CsMgPuTe3 (Cmcm) by r2SCAN+rVV10 -> magnetization M 0.83 Bohr magnetons per atom
CrPa8S17 (C2/m) by r²SCAN -> magnetization M 0.46 Bohr magnetons per atom
TlMnPdCl6 (P1) by r2SCAN+U+rVV10 -> magnetization M 0.44 Bohr magnetons per atom
UTaB4 (P6/mmm) by r²SCAN -> magnetization M 0.00 Bohr magnetons per atom
Rh2VTe6 (C2/m) by r2SCAN+rVV10 -> magnetization M 0.00 Bohr magnetons per atom
NaFe(TeO3)2 (Pbca) by r2SCAN+U -> magnetization M 0.00 Bohr magnetons per atom
Ba2CuNpS5 (Cmc2_1) by r2SCAN+rVV10 -> magnetization M 0.00 Bohr magnetons per atom
Ni3Pd3Pt2 (Immm) by r²SCAN -> magnetization M 0.56 Bohr magnetons per atom
Rb3VBr6 (P2_1/c) by r2SCAN+U+rVV10 -> magnetization M 0.20 Bohr magnetons per atom
Sr3Mn2PuO9 (P-3m1) by r2SCAN+U -> magnetization M 0.00 Bohr magnetons per atom
CaV(BO3)2 (P-1) by r2SCAN+U -> magnetization M 0.10 Bohr magnetons per atom
K3LiU2S6 (C2/m) by r2SCAN+rVV10 -> magnetization M 0.33 Bohr magnetons per atom
ScPuBr4 (P-1) by r2SCAN+rVV10 -> magnetization M 0.00 Bohr magnetons per atom
K2Co2PdSe4 (Fmmm) by r²SCAN -> magnetization M 0.00 Bohr magnetons per atom
VMnFe4 (P2/c) by r²SCAN -> magnetization M 1.86 Bohr magnetons per atom
Y2ZrCo2 (P4/mbm) by r²SCAN -> magnetization M 0.00 Bohr magnetons per atom
Y3Mg2CrS8 (R-3m) by r²SCAN -> magnetization M 0.00 Bohr magnetons per atom
Sr3Ce3NpN8 (R-3m) by r²SCAN -> magnetization M 0.00 Bohr magnetons per atom
Ti2FeIr (Fm-3m) by r²SCAN -> magnetization M 0.22 Bohr magnetons per atom
K2GaNp3O12 (P-1) by r2SCAN+U -> magnetization M 0.00 Bohr magnetons per atom
Na2ZnGaF8 (Cmmm) by r²SCAN -> magnetization M 0.00 Bohr magnetons per atom
LaCo6As4 (P-6m2) by r²SCAN -> magnetization M 0.00 Bohr magnetons per atom
MgFeGa4O8 (Cm) by r2SCAN+U -> magnetization M 0.00 Bohr magnetons per atom
K3Ag2O4 (Cmcm) by r²SCAN -> magnetization M 0.00 Bohr magnetons per atom
Sc6PtAl3 (P2_1/m) by r²SCAN -> magnetization M 0.14 Bohr magnetons per atom
Tl3Pu2SbSe6 (C2/m) by r2SCAN+rVV10 -> magnetization M 0.00 Bohr magnetons per atom
WNi2Rh6 (C2/m) by r²SCAN -> magnetization M 0.15 Bohr magnetons per atom
V5Cu (Cmmm) by r²SCAN -> magnetization M 0.00 Bohr magnetons per atom
SrCuMnTe3 (P2_1/m) by r2SCAN+rVV10 -> magnetization M 0.69 Bohr magnetons per atom
Mg4MoPt15 (P4/mmm) by r²SCAN -> magnetization M 0.00 Bohr magnetons per atom
Ce4PuN5 (I4/mmm) by r²SCAN -> magnetization M 0.76 Bohr magnetons per atom
La2Cu2O5 (C2/m) by r2SCAN+U -> magnetization M 0.00 Bohr magnetons per atom